Calculated properties

- near-interface Si dangling bond (back bonds: 2 Si, 1 O) in a HfO2/SiO2/Si(001) stack, 0.5 Å into the Si from interface 4, the lower (001) face of Si against SiO2, total charge 0, reaction: Si-F → bare Si + F in a nearby bond: HISS + transition-state theory with a kT/h prefactor (remark: one path at one site in one model; the bonds that change differ from those named; not checked against measurements) log10 of the forward rate per second (at 125 °C) -24.5, log10 of the forward rate per second (at 400 °C) -9.0, log10 of the reverse rate per second (at 125 °C) 2.8, log10 of the reverse rate per second (at 400 °C) 7.2
- single gas-phase pair of neutral Ne and I atoms, lowest-energy state found, classical scattering from the repulsive branch, as a function of c.m. collision energy: scalar-relativistic Hartree-Fock (remark: not checked against measurements) momentum-transfer cross section at 100 eV 3.52 Å², momentum-transfer cross section at 300 eV 2.15 Å², momentum-transfer cross section at 1000 eV 1.05 Å², momentum-transfer cross section at 3000 eV 0.490 Å²
- the gas-phase reaction Hf(MeCp)2(CH3)2 + SiH3OH → Hf(OSiH3)(MeCp)2(CH3) + CH4, second reactant: a molecular model of a lone silanol, in its smallest model; surface modeled: silica: ωB97X-D3(BJ) ΔS of reaction at 1 bar and 298 K -27.6 J/(mol K), ZPE contribution to the enthalpy of reaction 2.5 kJ/mol
- an isolated pair of neutral Cu and Cs atoms, lowest electronic state found, spin-unrestricted: scalar-relativistic r2SCAN ⟨S²⟩ value at R = 2.4 Å 0.00
- amorphous SiO2 surface model (OH coverage = 4.1 nm⁻²), gain peak (mostly the O-H stretch of hydrogen-bonded OH bonded to Si) in the infrared difference spectrum (after less before, reacting groups only, field normal to the surface, 20 cm-1 line width) of the step O-H* + SiMe3Cl → O-SiMe3* + HCl, 1.5 nm² surface cell: r2SCAN+rVV10 (remark: such values missed their lab check in r2SCAN+rVV10; one small patch, and a learned potential made the glass; the product may have lower forms) harmonic vibrational frequency 3586 cm^-1
- [TaF6]- in aqueous media, six-coordinate octahedral, total spin 0: ωB97M-V/SMD//B3LYP-D4 with no outer waters ε_HOMO -13.323 eV, lowest unoccupied molecular orbital (LUMO) energy (state may be diffuse) 0.944 eV, ΔG_solv (implicit solvent) -190.4 kJ/mol, dipole moment relative to the centre of mass 0.01 D
- B2 GaRu, r2SCAN-relaxed structure: r2SCAN with spin–orbit coupling + Boltzmann transport with a constant relaxation time (remark: the same calculation in r2SCAN missed its lab check on Hall coefficients for a constant mean free path) normal Hall coefficient at 295 K (low field, negative for n-type conduction) 1.44 ×10⁻¹⁰ m³/C
- bare W(110), reaction Mo(NMe2)4 → C8H23MoN4* + H* (by C-H scission; Mo(NMe2)4 = tetrakis(dimethylamido)molybdenum) at a full inhibitor layer of acetic acid (bound by AcOH → C2H3O2* + ½ H2; 7.4 per nm²), 1.48 nm² cell, gas at 10 Pa: transition-state theory on optB88-vdW//r2SCAN+rVV10 (remark: not checked against measurements; from a constrained structure, not a true saddle; the final products' energy is unknown; the inhibitors move aside, over an unknown barrier; with estimated vibrations) log10(r_net / s⁻¹) per site at 150 °C, competing reactions neglected -56.7, log10(r_net / s⁻¹) per site at 250 °C, competing reactions neglected -47.1, log10(r_net / s⁻¹) per site at 350 °C, competing reactions neglected -40.5
- wurtzite Al0.67Sc0.33N in which Si replaces 8.33% of the cations and C replaces 8.33% of the anions, fully relaxed Al28Sc16Si4C4N44 supercell, one special quasi-random structure: DFT-r2SCAN (remark: the same calculation in r2SCAN+rVV10 missed its lab check) thickness-extensional coupling factor squared, k_t² 20.8 %
- gas-phase reaction Zr(NHMe)(OMe)3 → Zr(OMe)3 + NHMe: r2SCAN-D4//PBE0-D3(BJ) (remark: not checked against measurements) bond dissociation energy at 298 K (as an enthalpy) 351.2 kJ/mol
- interstitially incorporated O2 molecule in amorphous-phase InGaZnO4, site adjoining a void, optimized at q = 0 to O2 of spin multiplicity 3, one O with a 2.62 Å bond to In, the other with no M–O bond: DFT-r2SCAN (remark: a learned potential made the glass; not checked against measurements, and a related check on crystals missed; one site in one model; includes a lasting rearrangement of the glass) effective electron–electron correlation energy U -0.19 eV
- gaseous Ti(NMe2)2, name: bis(dimethylamido)titanium: PBE0-D3(BJ)//ωB97X-D3(BJ) (remark: not checked against measurements) VIE 5.82 eV, adiabatic ionisation potential (AIP) 5.73 eV, E(neutral) − E(anion) with both at the neutral equilibrium geometry 0.18 eV, electron affinity (adiabatic) 0.25 eV, VDE of the anion 0.28 eV
- (42-61) twin boundary in hexagonal close-packed ruthenium: DFT-r2SCAN (remark: this method missed its lab check) grain boundary energy 2.023 J/m², interface excess volume per area 0.29 Å
- Nb (space group Im-3m), Bi on Nb's site at the top of the slip by 1/2[1-11] on (110): RPBE on r2SCAN geometries (remark: not checked against measurements) E_seg at the site nearest the fault plane, negative for binding -0.049 eV
- ordinary oxygen site in the vicinity of the interface of amorphous Al2O3 on amorphous InGaZn4O7, 5.1 Å into the amorphous Al2O3 from interface 2, total charge +1, reaction: O-H → H on another O, sought towards the channel's middle: r2SCAN + transition-state theory with a kT/h prefactor (remark: one path at one site in one model; not checked against measurements) log10(kf/s⁻¹) with zero-point energy correction at 125 °C -5.9, log10(kf/s⁻¹) with zero-point energy correction at 400 °C 2.0
- gas-phase reaction Si2Cl6 + NH3 → SiCl3(NH2) + SiHCl3: r2SCAN-D4//PBE0-D3(BJ) (remark: not checked against measurements) reaction enthalpy change, ΔH_rxn (298 K) -70.2 kJ/mol
- tBuOH adsorbed on hydroxylated monoclinic ZrO2(-111), with 4.5 bridging OH per nm², coverage 0.75 per nm², intact: HSE06-D3//r2SCAN+rVV10 (remark: not checked against measurements; a bond of the surface opens) adsorption energy (negative if bound) -1.46 eV
- H_i in the interfacial region of Si3N4 on Si(001), depth 1.6 Å in Si (interface 2), bonded to 2 Si in charge state +1 and to 1 Si in charge state -1: DFT-r2SCAN (remark: one site in one model; shallow levels aren't counted) Fermi-level-independent charge state within the band gap of Si 1 e
- elementary step Si2H6* → SiH3SiH2* + H* on the Si-terminated (111) surface of CoSi2 at a preadsorbed Si coverage of 16.1 nm⁻², supercell area of 1.12 nm²: RPBE//rev-vdW-DF2 (remark: the reactant is unbound in this method, so this means little) activation energy (Ea) relative to the adsorbed reactant state 0.66 eV
- vapor-phase conversion of TiBr4 to Ti((CH3)3CNH)Br3 by protonolysis with (CH3)3CNH2 (byproduct HBr): PW6B95-D3(BJ)//ωB97X-D3(BJ) (remark: the same calculation in ωB97M-V missed its lab check on activation energies) activation enthalpy ΔH‡ at 298 K for the singlet pathway from isolated reactants 49.7 kJ/mol
- a-SiOCN containing 11 at.% H (Si40O40N18C10H14 cell), reaction Si-N + H2 → Si-H + H-N of one molecule with one Si-N bond, at one 1.74 Å bond picked for a low transition state, with the attacked Si bonded to 1 O, 1 N and 2 C, and the leaving N to 1 H and 2 Si at angles of 113° and 121° to the bond: r2SCAN+rVV10 (remark: this method missed its lab check on reaction energies; the glass is a bond-switching model) overall reaction energy from the free gas molecule and guest-free glass to the product (negative if downhill) 0.77 eV
- C vacancy near the interface of SiO2 on 4H-SiC(1-100), 5.6 Å into the 4H-SiC from interface 1, at a site bonded to 4 Si, Fermi level at the VBM of 4H-SiC, against graphite: DFT-HSE06 (remark: one site in one model; not converged with the cell's size; an unsure charge correction; not checked against measurements) defect formation energy in charge state -2 9.56 eV, defect formation energy in charge state -3 11.93 eV, defect formation energy in charge state -4 14.57 eV
- gaseous Ru(CO)3, name: tricarbonylruthenium: ωB97X-D3(BJ) zero-point energy correction 0.671 eV, lowest harmonic frequency 51 cm^-1, highest ν_harm 2180 cm^-1
- the gas-phase dissociative electron attachment e⁻ + GeCl3(NC4H8) → GeCl3⁻ + NC4H8, ligand: pyrrolidino: PBE0-D3(BJ)//ωB97X-D3(BJ) (remark: not checked against measurements) thermochemical threshold Eth(0 K) -0.86 eV